Computed values

[PBEsol ΔSCF on r2SCAN+rVV10 geometries] bare α-Al2O3(0001), Cl atom (bonded to W; Cl-W 2.29 Å) of intact adsorbed WOCl4, coverage 0.73 per nm² (remark: not checked against measurements; partly dissociated, with a bond stretched by over 18%; at best metastable, as a reacted form is lower; a bond of the surface opens; less sure, as electrons probably drifted into a level that the hole pulls down): core-level Cl 2p3/2 binding-energy shift (relative to Cl bonded to W in gaseous WOCl4) = -1.60 eV
[r2SCAN ΔSCF on r2SCAN+rVV10 geometries] HfO₂(001) (monoclinic, hydroxylated, bridging OH at 7.6 nm⁻²), surface Hf atom (bonded to 6 O, and to F of the adsorbate; 1.2 Å below the adsorbate-free surface's top heavy atom) beside intact adsorbed hexafluoroacetylacetone (enol), coverage 0.95 per nm² (remark: its lab check passed, but had no case like this; at best metastable, as a reacted form is lower; less sure for a transition metal in a compound): core-level Hf 4f7/2 binding-energy shift (relative to the substrate's own line) = 0.52 eV, initial-state part of the Hf 4f7/2 shift (relative to the substrate's own line) = 0.34 eV, final-state (screening) part of the Hf 4f7/2 shift (relative to the substrate's own line) = 0.18 eV
[DFT (r2SCAN)] Rh2Si (Pnma), Co2Si-type structure, axes b < a < c, in shear on (010) along [001], other stresses relaxed: distance between the Rh-Rh neighbours that the load stretches most (at 14% shear strain) = 3.072 Å, distance between the Rh-Rh neighbours that the load stretches most (at 17.5% shear strain) = 3.171 Å, distance between the Rh-Rh neighbours that the load stretches most (at 21% shear strain) = 3.280 Å, distance between the Rh-Rh neighbours that the load stretches most (at 24.5% shear strain) = 3.380 Å, distance between the Rh-Rh neighbours that the load stretches most (at 28% shear strain) = 3.472 Å, distance between the Rh-Rh neighbours that the load stretches most (at 31.5% shear strain) = 3.544 Å
[r2SCAN on r2SCAN+rVV10 geometries] bare GaN(10-10), surface Ga atom (bonded to H and 3 N; 0.1 Å below the adsorbate-free surface's top heavy atom) beside reacted B2H6 (rearranged), coverage 1.01 per nm² (remark: other products may be lower): Bader charge of Ga (ground state) = 1.59 e, Bader charge of Ga (with the core hole, counting its charge) = 1.89 e
[ωB97M-V//ωB97X-D3(BJ)] gaseous Zr(SiH3)(NMe2)2, name: bis(dimethylamido)(silyl)zirconium (remark: not checked against measurements): adiabatic ionization energy = 5.79 eV
[DFT-PBEsol] NH₂/H-terminated AlN(101̄0) (one NH₂ on each surface Al, one H on each surface N), band of the symmetric N-H stretch of weakly hydrogen-bonded NH2 bonded to Al (2 modes per cell) at the reacting site before the step N-H* + N-Hf(NH2)3* → (N)2Hf(NH2)2* + NH3 (earlier: HfCl4 binds at N-H and loses Cl as HCl, then NH3 replaces the grafted group's Cl with NH2, releasing HCl (three times)), 0.9 nm² cell (remark: another conformer than in r2SCAN+rVV10): harmonic wavenumber (intensity-weighted mean) = 3309 cm-1
[DFT-PBEsol] alpha-cristobalite SiO₂ (101) surface carrying 4.9 × 10¹⁴ single silanols/cm², band of the antisymmetric Ru-C stretch of CH bonded to two C and Ru (one mode per cell) at the reacting site after the step O-H* + Ru(EtCp)(dmpd) → O-Ru(EtCp)* + Hdmpd (dmpd = 2,4-dimethylpentadienyl), 1.6 nm² cell (remark: not checked against measurements; the product may have lower forms; rough, from few k-points): infrared intensity (per cell, summed over both in-plane directions) = 1.2 km/mol
[HSE06 on r2SCAN+rVV10 geometries] polar orthorhombic (Pca21) ZrO₂ with Ba on 3.12% of the cation sites and W on 3.12% of the cation sites, stress-free, one quasi-random Zr30BaWO64 cell, uniform polarization reversal through the tetragonal structure (remark: not checked against measurements): switching barrier = 25.6 meV per formula unit
[optB88-vdW//rev-vdW-DF2] SiH₂CH₃–H bond-breaking step SiH₃CH₃* → SiH₂CH₃* + H* on Si-terminated CoSi₂(111) with 6.3 CH₂CHCH₂ nm⁻² preadsorbed, 1.12 nm² cell (remark: the same calculation in rev-vdW-DF2 missed its lab check on clean surfaces' barriers; the surface itself rearranges; the layer rearranges into a higher form than its reference, and a lower one may exist; the search may have missed a lower arrangement of the layer; no saddle was found on the path): energy of the proposed path's top above the separately adsorbed products = 1.56 eV
[PBEsol ΔSCF on r2SCAN geometries] 4H-SiC (P63mc), As on Si's site next to Ga on Si's site, 4H polytype, charge 0, on the Si site with 4 C at 1.88 to 1.89 Å and the Si site with 4 C at 1.89 to 1.90 Å, atom: As with 4 C at 1.89 to 1.93 Å, part of the defect (remark: such values missed their lab check): core-level As 3d binding-energy shift (relative to As on Si's site at charge +1) = -0.49 eV
[r2SCAN ΔSCF on HSE06 geometries] fully strained Si₀.₅Ge₀.₅ epilayer on (001)-oriented silicon, Si atom (bonded to 2 Si at 2.36 to 2.49 Å and 1 Ge at 2.40 Å; 2.0 Å from the defect's centre; 2.1 Å into the Si0.5Ge0.5 from the interface) at a Ge vacancy (charge 0; 3.5 Å into the Si0.5Ge0.5 from the interface) in a stack (remark: atoms' shifts narrowly missed their lab check; one small model of the interface; the frozen core made Si's shifts 12% too large in test molecules): core-level Si 2p binding-energy shift (relative to the mean line inside the Si0.5Ge0.5 without the defect) = -0.03 eV
[rev-vdW-DF2] CH₃ on Rh(111) with 1.3 hfac nm⁻² preadsorbed, 1.57 nm² cell, hfac: hexafluoroacetylacetonate (remark: this method missed its lab check on clean surfaces; the clean surface's cell may differ in width): change in adsorption energy from the clean surface (positive if weaker) = -0.12 eV
[r2SCAN+rVV10 with HSE06 band edges] cristobalite-like GeSe₂ (No. 122), Pt_Ge (remark: spin-orbit coupling matters here, and is left out; less sure for a partly filled d or f shell; a lower state may be missing): transition level above valence band (+1/0) = 0.37 eV, transition level below conduction band (+1/0) = 2.01 eV, transition level above valence band (0/-1) = 1.05 eV, transition level below conduction band (0/-1) = 1.32 eV
[HSE06-D3(BJ)//r2SCAN+rVV10] Si(100)-(2×1), with one Cl on each dimer atom, etch step Cl(g) → Cl (on the site's own Si and its neighbour Si), with the surface's Si-Si (the named bond) parted (the first reaction of Cl• near the Si-Si dimer bond of (*Si)2(*SiCl)SiCl; doped with As; As in place of a subsurface Si, two bonds from the site), 1.18 nm² cell (remark: a state is metallic, and so sensitive to the k-mesh; its electronic state is in doubt; its k-points omit Γ, so the gap may be too wide): calculated gap of the thin slab with its surface states (before the step) = 0.00 eV
[DFT (r2SCAN)] amorphous oxide of In and Zn in the atomic ratio 1:2, Zn atom (bonded to 4 O; 3.30 Å from the defect) at an O vacancy holding two H (charge +2; as one H on metal and a hydroxyl; the missing O was bonded to 1 In and 3 Zn; nearest metals Zn at 1.9 Å, Zn at 2.0 Å, In at 2.2 Å, Zn at 2.2 Å and Zn at 2.8 Å) (remark: such values missed their lab check; a learned potential made the glass): quadrupole coupling C_Q of ⁶⁷Zn = 20.5 MHz, field-gradient asymmetry η = 0.23
[ωB97M-V/C-PCM//B3LYP-D4] aqueous cleavage of the Si-O bond of SiF3-OAl(OH)3⁻ (a cluster model of a silicate of Al) by acid hydrolysis with H3O⁺, 3 further explicit waters, etchant at 1 mol/L, associative path (remark: this method missed its lab check; includes the metal's uptake of water; the metal may hold too few waters; forms with a further bridge, which can be much lower, were left out): Gibbs energy of the product complex relative to the separated reactants (25 °C) = 4.5 kJ/mol
[DFT (r2SCAN)] amorphous InGaZnO4 of low density (4.75 g/cm³), O atom (of a hydroxyl; neighbours Ga at 1.88 Å (which has 4 O), In at 2.14 Å (4 O); H at 0.967 Å; 0.97 Å from the defect) at two interstitial H from a split H2 (charge 0; as one H on metal and a hydroxyl; the metals nearest to either H are Zn at 1.9 Å, In at 1.9 Å, Ga at 2.4 Å, In at 2.5 Å and Zn at 3.2 Å) (remark: not checked against measurements; a learned potential made the glass; with the core hole its sign may differ): initial-state O 1s binding-energy shift (relative to its element's mean in the defect-free film) = 1.83 eV, initial-state O 1s binding-energy shift (relative to the same atom without the defect) = 2.61 eV
[r2SCAN on HSE06 geometries] HfZrO4 (Pc), Al on Hf's site next to N on O's site, polar orthorhombic phase, Hf and Zr in alternate (001) planes, charge -1, spin 1/2, on the O site with 2 Hf and 1 Zr at a mean 2.11 Å, about C1 symmetry, nucleus: Al with 5 O at 1.91 to 2.06 Å and 1 N at 1.97 Å, part of the defect, 1.97 Å from the atom with the most spin (remark: this charge is never the stable one): quadrupole coupling eQVzz/h of ²⁷Al = -5.79 MHz, net spin on the atom (in its Voronoi cell) = -0.005 electrons
[rev-vdW-DF2//r2SCAN+rVV10] initially clean Ru(101̄0) after adsorption of 1.1 F atoms per nm², removal of one surface atom as Ru(g), 0.92 nm² cell (remark: not checked against measurements; an upper bound; its electronic state is in doubt; r2SCAN+rVV10's magnetism here may be an artefact): removal energy (at the easiest site found, with any ligands taken from the surface) = 8.19 eV
[hybrid DFT (HSE06)] zinc blende AlAs (No. 216), Inᵢ migration, path: the lowest for long-range travel, charge +3 (remark: a rival form or path lies close; not checked against measurements): migration volume (positive if pressure raises the barrier) = -1.9 Å³, slope of the migration barrier with tensile biaxial strain in the (001) plane (minimum over orientations) = 8 meV/%, slope of the migration barrier with tensile biaxial strain in the (001) plane (maximum over orientations) = 12 meV/%, slope of the migration barrier with tensile strain under uniaxial stress along [110] (minimum over orientations) = -31 meV/%, slope of the migration barrier with tensile strain under uniaxial stress along [110] (maximum over orientations) = 43 meV/%
[HSE06 ΔSCF on r2SCAN geometries] ZB GaAs, Mg_Ga-Sn_Ga associate, charge 0, atom: As with 2 Ga at 2.43 Å, 1 Mg at 2.55 Å and 1 Sn at 2.57 Å, 2.6 Å from the defect (remark: such values missed their lab check; one k-point can split like atoms by about 0.3 eV): core-level As 3d binding-energy shift (relative to the perfect crystal) = -0.13 eV
[HISS] β-Ga₂O₃, Ir_Ga, on the Ga site with 6 O neighbours at a mean 2.00 Å, net spin 2 μB at charge +2 and 1 μB at charge +1: mass-weighted displacement ΔQ between the charge states (+2/+1) = 1.44 amu^½ Å, largest displacement of an atom between the charge states (+2/+1) = 0.10 Å
[r2SCAN on HSE06 geometries] zircon (ZrSiO₄), V_Si, charge 0, spin 1, about C1 symmetry, nucleus: O with 1 O at 1.20 Å, part of the defect and with the most spin (remark: a lower, rearranged state exists; the state is in doubt): quadrupole coupling eQVzz/h of ¹⁷O = -8.97 MHz, net spin on the atom (in its Voronoi cell) = 1.021 electrons
[DFT (r2SCAN)] Mo (Im-3m), cleavage through a sheet of Fe on Mo sites in the (100) plane, 2.52 Fe per nm² or 1 per 4 primitive cells of the plane, neutral cell, cut between atomic planes 1.58 Å apart (remark: not checked against measurements; r2SCAN probably overstates the clean faces' magnetism): change in the rigid work of separation per Fe atom (from the pure crystal's) = -1.04 eV, peak traction (in rigid separation) = 41.3 GPa, relative change in the peak traction (from the pure crystal's) = -3.6 %
[rev-vdW-DF2] WCl₆(a) → WCl₅(a) + Cl(a) on Si-terminated t-WSi₂(112) predosed to a coverage of 4.8 I atoms/nm², 1.24 nm² cell (remark: this method missed its lab check on clean surfaces' barriers; the saddle has no imaginary mode on a rigid slab; the layer rearranges into a higher form than its reference, and a lower one may exist; it binds differently on the clean surface): energy of the transition state less that on the clean surface, both relative to the gas = 2.05 eV
[harmonic transition-state theory on rev-vdW-DF2] Si₂H₆ + F → SiH₃SiH₂ + HF reaction with all species adsorbed on Si/Ti-terminated Ti₅Si₃(0001) (remark: this method missed its lab check on barriers; the program warned about an electronic state; a much lower path may exist): log10 of the forward rate constant in s⁻¹ (200 °C, per site at unit coverages) = -17.0, log10 of the forward rate constant in s⁻¹ (300 °C, per site at unit coverages) = -11.6, log10 of the forward rate constant in s⁻¹ (400 °C, per site at unit coverages) = -7.8, log10 of the backward rate constant in s⁻¹ (300 °C, per site at unit coverages) = 5.9
[RPBE//rev-vdW-DF2] SiH₃Cl/Si-terminated Mo₃Si(110) with an I precoverage of 5.9 nm⁻², 1.35 nm² cell (remark: the same calculation in rev-vdW-DF2 missed its lab check on clean surfaces): adsorption energy (negative if bound) = 0.11 eV
[PBEsol on HSE06 geometries] rutile TiO₂ (No. 136), Mo_Ti, charge 0, spin 1, about C2h symmetry, nucleus: O with 2 Ti at 1.96 to 2.00 Å and 1 Mo at 1.97 Å, 1.97 Å from the atom with the most spin, mean of 2 alike: isotropic ¹⁷O hyperfine coupling a = 2.09 MHz, axial ¹⁷O hyperfine coupling b (A∥ = a + 2b) = -3.28 MHz, quadrupole coupling eQVzz/h of ¹⁷O = -0.95 MHz, net spin on the atom (in its Voronoi cell) = 0.035 electrons
[DFT-PBEsol] HfO₂:Li (Pca2₁, 6.25% cation-site substitution, 4.69% of O sites vacant for charge balance), stress-free, one quasi-random Hf30Li2O61 cell: mean static permittivity (at fixed strain) = 25.7, static permittivity along the long axis a (at fixed strain) = 21.3, static permittivity along b (at fixed strain) = 25.5, static permittivity along the polar axis c (at fixed strain) = 30.4
[rev-vdW-DF2] SiCl₄ on CoSi(100) (Co/Si termination) precovered by N,N′-diisopropylacetamidinate at 1.3 per nm², 1.56 nm² cell, iPr-amd: N,N'-diisopropylacetamidinate: net Bader charge on the adsorbate = -0.07 e, work function change on adsorption = -0.03 eV, highest harmonic wavenumber of the adsorbate = 587 cm-1
[RPBE//rev-vdW-DF2] reaction RhCl3* → RhCl2* + Cl* on Si-terminated MnP-type RhSi(011) (axes b < a < c) precovered with 7.6 Cl per nm², 1.58 nm² cell (remark: the layer rearranges into a higher form than its reference, and a lower one may exist; any barrier to entering the layer is left out): energy of the transition state relative to the gas-phase reactant = 0.48 eV
[DLPNO-CCSD(T)/CBS//B3LYP-D4 plus ωB97M-V/SMD solvation with no outer waters] solution-phase reaction [Sb(OH)₆]⁻ + C₃H₄O₄ ⇌ [Sb(C₃H₂O₄)(OH)₄]⁻ + 2 H₂O in water, ligand, in any protonation state: malonate (remark: not checked against measurements, and ωB97M-V/SMD's mean absolute error on binding constants is 9.3 log units): log10 of the equilibrium constant at 25 °C = 6.1